Task: estimate the optB88-vdW//rev-vdW-DF2 result for the reaction CoCl2(g) → Co(s) + Cl2(g) (remark: this method missed its lab check, putting depositions too far uphill).
Answer: E_elec(products) − E_elec(reactants) 0.39 eV, ΔG_rxn (200 °C, each gas at 1 bar) 0.61 eV, ΔG_rxn (300 °C, each gas at 1 bar) 0.65 eV and ΔG_rxn (400 °C, each gas at 1 bar) 0.70 eV

Task: estimate the RPBE//r2SCAN+rVV10 result for the etch step F2(g) → F (on a further Ge and a further Si) + F (on a further Si), with the surface's Ge-Si parted (the first reaction of F2 near the Si-Ge back bond of (*Ge)SiF3; once the site has reacted with 2 F2; Ge in place of three of the site's Si neighbours) on Si(100)-(2×1), with one F on each dimer atom (1.18 nm² cell) (remark: r2SCAN+rVV10 missed its lab check on barriers; a lower path may exist; another bond may react more easily; the saddle may be that of another motion).
Answer: energy barrier from the adsorbed state 0.33 eV, saddle-point energy relative to the separated reactants 0.46 eV, activation barrier in the reverse direction 5.38 eV and max_(i<j) (Ej − Ei) along the reaction path 0.46 eV

Task: estimate the DLPNO-CCSD(T)/CBS//B3LYP-D4 plus ωB97M-V/SMD solvation result for the aqueous cleavage of the B-N bond of B(OH)2-NHB(NH2)2 (a cluster model of boron nitride) by OH⁻ (3 added explicit waters, c(etchant) = 1 mol/L, along the associative path) (remark: this method missed its lab check).
Answer: Gibbs free energy barrier at 25 °C (largest rise from the reactants or any preceding minimum) 68.4 kJ mol⁻¹ and base-10 logarithm of the per-bond Eyring rate in s⁻¹ at 25 °C and an etchant concentration of 1 mol L⁻¹ 0.8

Q: What does r2SCAN molecular dynamics give for one impact of a neutral 15 eV Ar atom on rearranged form of amorphous SiO2 with F (incident along the normal, aimed at a point 0.1 Å from the middle of the widest gap between the top atoms, on a line that passes 1.84 Å from F 0.5 Å below the top and 1.56 Å from O 1.2 Å below the top, slab at 0 K, depths below the host's highest atom, negative above it) (remark: the total energy wasn't well conserved; one trajectory, not a mean; a learned potential made the glass)?
A: The slab kinetic energy at 1.3 fs is 0.00 eV, the slab kinetic energy at 8.9 fs is 0.00 eV, the slab kinetic energy at 16.6 fs is 0.02 eV, the slab kinetic energy at 24.7 fs is 0.41 eV, the slab kinetic energy at 33.7 fs is 2.15 eV and the slab kinetic energy at 43.4 fs is 2.86 eV.

Task: estimate the ωB97M-V//ωB97X-D3(BJ) result for gaseous Nb(NtBu)F (name: (tert-butylimido)fluoroniobium) (remark: not checked against measurements; a ground state's spin is unsure).
Answer: adiabatic electron affinity EA_ad 1.20 eV and VDE (anion) 1.50 eV

Task: estimate the r2SCAN+rVV10 result for In on As's site in monoclinic As2Se3 [P21/c] (on the 4e site with 3 Se neighbours at a mean 2.42 Å).
Answer: d_min(In–Se), q = 0 2.56 Å, off-center displacement of In (charge state 0) 0.39 Å, d_min(In–Se), q = -1 2.64 Å, off-center displacement of In (charge state -1) 0.11 Å, d_min(In–Se), q = -2 2.76 Å and off-center displacement of In (charge state -2) 0.48 Å

Q: What does r2SCAN+rVV10 give for tetrakis(ethylmethylamido)hafnium adsorbed on a full inhibitor layer of acetic acid (bound by AcOH + OH* → C2H3O2* + H2O; 6.7 per nm²), less one molecule per cell, on amorphous HfO2 with 6.7×10¹⁴ OH/cm² (1.19 nm² surface unit cell) (remark: crowded by its periodic images; one patch of a glass that a learned potential made)?
A: The d(Hf_mol···O_inh), shortest is 2.29 Å, the height of the precursor's Hf relative to the undisturbed layer's topmost non-H atom is 1.5 Å and the q_Bader of the adsorbed molecule is -0.01 e.

Q: What does LDA give for wurtzite GaN with substitutional Be on 18.8% of cations, charge-compensated by N vacancies on 6.25% of the N sublattice (zero stress, one Ga39Be9N45 SQS supercell, coherent switching path through the planar layered-hexagonal structure) (remark: not checked against measurements)?
A: The ΔEsw (switching barrier) is 400.1 meV per formula unit, the energy of the polarization-reversed state with respect to the starting state, for a fixed dopant arrangement is 26.2 meV per formula unit and the Ps along c (ΔP/2) is 128.0 μC/cm2.

Q: What does RPBE//rev-vdW-DF2 give for the reaction SiH4* + Cl* → SiH3* + HCl* on Ni/Si-terminated NiSi(010) (axes b < a < c)?
A: The ΔE‡ from the separately adsorbed reactants is 1.20 eV.

Q: What does dielectric-dependent range-separated hybrid r2SCAN give for adsorbed Sn atom (Sn_ad) on free-standing monolayer 1T-SnSe2 (remark: depends on the cell's size; such values missed their lab check)?
A: The (2+/1+) defect level above the top of the valence band is 0.98 eV, the (2+/1+) defect level below the bottom of the conduction band is 1.38 eV, the ε(+2/+1) − E_vac is -6.07 eV, the (1+/0) defect level above the top of the valence band is 1.47 eV, the (1+/0) defect level below the bottom of the conduction band is 0.89 eV and the ε(+1/0) − E_vac is -5.57 eV.

Q: What does LAK on r2SCAN geometries give for bismuth-doped SiGe (F-43m) with a dopant concentration of 8.7×10²⁰ atoms/cm³ (3.7% of the silicon replaced) (atomically ordered alloy, neutral dopants on a regular lattice, r2SCAN cell of the dopant-free crystal, SOC off) (remark: the same calculation in HSE06 missed its lab check)?
A: The computed shift in bandgap energy from the undoped to the doped crystal (host-like band edges) is -0.072 eV.

Task: estimate the rev-vdW-DF2 result for Zr on N's site in free-standing monolayer ZrNCl (β) (remark: a further charge may be stable).
Answer: q at EF = E_VBM + Eg/2 1 e

Task: estimate the PBEsol on r2SCAN+rVV10 geometries result for a shorted metal-ferroelectric-metal structure of Pca2_1 Hf0.5Zr0.5O2(001) with W(110) as top and bottom electrodes (8 cation planes thick, ordered alloy, bcc W strained to fit the film, abrupt single-domain model, polarization counted from cubic fluorite, with 1/2 O removed and 1/2 N added for each outermost cation at its top interface, polarized toward the top interface) (remark: not checked against measurements).
Answer: out-of-plane electric field in the film (negative when opposite to the polarization) -1.5 MV/cm

Task: estimate the RPBE//rev-vdW-DF2 result for CHNH(ads) → HCN(ads) + H(ads) on Si-terminated NiSi2(111).
Answer: energy barrier for the surface reaction from the adsorbed initial state 1.59 eV

Task: estimate the r²SCAN result for H interstitial in low-density amorphous InGaZnO4 (5.53 g/cm³) (q = -1, O–H group with O–Zn = 1.99, 2.05 Å, O–In = 2.50 Å, H···O = 1.8 Å to the next O) (remark: a learned potential made the glass; this method's wavenumbers just missed their lab check).
Answer: O-H stretching frequency in the harmonic approximation 3530 cm-1, O–H bond length 0.974 Å and Bader charge of H 0.59 e

Task: estimate the CCSD(T)//ωB97X-D3(BJ) result for the gas-phase dissociation MeSH → CH2SH + H (parent molecule: methanethiol) (remark: not checked against measurements).
Answer: bond strength (BDE, 0 K) 4.03 eV

Task: estimate the ωB97M-V//ωB97X-D3(BJ) result for the reaction CoF(OH)⁺(g) → CoF(g) + OH⁺(g) (remark: not checked against measurements; a ground state's spin is unsure; spin-contaminated).
Answer: dissociation energy D_0 6.95 eV

Task: estimate the PBEsol + defect scattering theory result for Ta2Si [I4/mcm] (remark: not checked against measurements; spin-orbit coupling would change it).
Answer: residual resistivity per at.% excess Si in the dilute limit, with Si_Ta antisite defects 34.8 μΩ-cm

Q: What does r2SCAN+rVV10 give for vacancy-compensated Lu-doped Pca2₁ Hf0.5Zr0.5O2, Lu on 6.25% of cation sites and vacancies on 1.56% of O sites ((111) film, +2% biaxial strain, Hf15Zr15Lu2O63 SQS cell, single domain, axis 1 = long axis, axis 3 ∥ P (fluorite reference)) (remark: not checked against measurements)?
A: The piezoelectric charge constant d33,f of a clamped film, perpendicular to the film plane is 0.26 pm/V.

Q: What does rev-vdW-DF2 give for atomic H on the stepped Ir(211) surface (1.4 H atoms/nm², most stable site)?
A: The largest atomic displacement in the host lattice is 0.02 Å and the deformation energy E_def of the host lattice is 0.01 eV.

Q: What does PBEsol on r2SCAN geometries give for Ni diffusion via vacancies in TiSi2 [Fddd, #70] (on the Ti sublattice, in a pair with one Ti vacancy, cell setting with a < b < c) (remark: not checked against measurements; an upper bound; may be too low, as another hop didn't converge; activation energies built on it missed their lab check)?
A: The energy barrier for migration parallel to [110] is 4.12 eV and the highest transition-state energy among the impurity hops, referenced to the ground-state impurity–vacancy complex is 3.08 eV.

Task: estimate the DD-PBE0 on HSE06 geometries result for the vacancy–H complex (V_As–H_i) in GaAs (charge -1, spin 1/2, about C1 symmetry, nucleus: H with 1 Ga at 1.58 Å, part of the defect, 2.56 Å from the atom with the most spin) (remark: this charge is never the stable one).
Answer: isotropic hyperfine constant a of the ¹H nucleus 3.66 MHz, axial component b of the ¹H hyperfine tensor (with A∥ = a + 2b) 4.75 MHz and local spin population from Voronoi analysis 0.064 electrons

Q: What does HSE06-D3(BJ)//r2SCAN+rVV10 give for the reaction O-H* + Mo(NtBu)2(NMe2)2 → O-Mo(NtBu)2(NMe2)* + HNMe2 (Mo(NtBu)2(NMe2)2 = bis(tert-butylimido)bis(dimethylamido)molybdenum) at a full inhibitor layer of bis(dimethylamino)dimethylsilane (bound by SiMe2(NMe2)2 + H* → SiC4H12N* + C2H7N; 1.8 per nm²) on amorphous Al2O3 with 7.2×10¹⁴ OH/cm² (1.11 nm² surface unit cell) (remark: not checked against measurements; one patch of a glass that a learned potential made; the slab has a lower form)?
A: The reaction energy with the products still adsorbed, referenced to the separated reactants is -0.03 eV.

Task: estimate the PBEsol on HSE06 geometries result for the mean line of the regular O atoms inside the amorphous SiO2 on the channel's lower face in a stack of ZrO2/SiO2/Si(001) (remark: one small model of the interface).
Answer: standard deviation of the initial-state O 1s core-level shift across atoms 0.31 eV

Q: What does r²SCAN give for Al_Rh at the Σ5 (310)[001] STGB of CsCl-type RhAl (on an Rh site 2.1 Å from the boundary plane, one antisite atom per 0.84 nm²) (remark: not checked against measurements)?
A: The impurity segregation energy with respect to a substitutional lattice site in bulk RhAl (negative if bound) is -0.78 eV.

Q: What does transition-state theory on HSE06-D3(BJ)//r2SCAN+rVV10 give for the reaction Ru(tmm)(CO)3 → Ru(tmm)(CO)2* + CO (Ru(tmm)(CO)3 = tricarbonyl(trimethylenemethane)ruthenium) at a full inhibitor layer of bis(dimethylamino)dimethylsilane (bound by SiMe2(NMe2)2 + H* → SiC4H12N* + C2H7N; 2.0 per nm²) on amorphous TiO2 with 4.1×10¹⁴ OH/cm² (in-plane cell area 1.46 nm², pressure of the gas 10 Pa) (remark: not checked against measurements; one patch of a glass that a learned potential made; with estimated vibrations)?
A: The log10 of the net rate per site in s⁻¹ at 150 °C, ignoring competing reactions is -18.2, the log10 of the net rate per site in s⁻¹ at 250 °C, ignoring competing reactions is -14.9 and the log10 of the net rate per site in s⁻¹ at 350 °C, ignoring competing reactions is -12.6.

Q: What does optB88-vdW on rev-vdW-DF2 geometries give for an ordered monolayer of the thiol C4H10S (R-SH → RS* + ½ H2, R = butyl) on bare TiN(100) (3.74 molecules per nm², 1 per cell) (remark: not checked against measurements; noisy by about 0.05 eV)?
A: The work function of the unfunctionalized surface is 3.20 eV.

Q: What does DD-PBE0 on HSE06 geometries give for a C dopant on an O site (C_O) in ZnO (charge +1, spin 3/2, about C3v symmetry, nucleus: Zn with 4 O at 1.97 Å, 3.24 Å from the atom with the most spin) (remark: this charge is never the stable one; the isotropic part lacks core polarization)?
A: The isotropic part of the zinc-67 hyperfine coupling is -2.03 MHz and the b(⁶⁷Zn) (hyperfine convention A∥ = a + 2b) is 0.11 MHz.

Q: What does scalar-relativistic PBE0 give for a pair of neutral Co and Ir atoms in vacuum (lowest-energy state found, classical scattering from the repulsive branch, as a function of c.m. collision energy) (remark: not checked against measurements)?
A: The momentum transfer cross-section σmt at a collision energy of 100 eV is 4.04 Å², the momentum transfer cross-section σmt at a collision energy of 300 eV is 2.68 Å², the momentum transfer cross-section σmt at a collision energy of 1000 eV is 1.57 Å² and the momentum transfer cross-section σmt at a collision energy of 3000 eV is 0.888 Å².

Q: What does r2SCAN+rVV10 give for Ru(EtCp)2 adsorbed on bare Ge(100), with buckled dimers (p(2×2)) (molecular adsorption, coverage 0.78 nm⁻²)?
A: The d_min(Ru_ads-Ge_surf) is 2.96 Å, the largest adsorption-induced change in Ru-C bond length is 0.047 Å and the maximum adsorption-induced C–C bond length change is -0.014 Å.

Q: What does r²SCAN give for interstitial F at the coincidence interface of Si-terminated NiSi2(111) with Ti-terminated TiN(111) (solute at its lowest-energy site, one per 0.88 nm², with TiN strained -2.8% and -2.8% to fit a 7:12 surface-cell match at 10.9° rotation) (remark: an idealized interface, with no sites tried inside the TiN)?
A: The volume of the Voronoi polyhedron around the F solute is 11.6 Å^3.

Task: estimate the r2SCAN+rVV10 result for the reaction SiMe3(OMe) → C4H11OSi* + H* (by C-H scission; SiMe3(OMe) = methoxytrimethylsilane) on clean W(110) (1.13 nm² surface unit cell).
Answer: atoms-in-molecules (AIM) charge of the reacting W atom at the transition state 0.24 e, atoms-in-molecules (AIM) charge of the reacting C atom at the transition state -1.02 e and atoms-in-molecules (AIM) charge of the reacting H atom at the transition state -0.12 e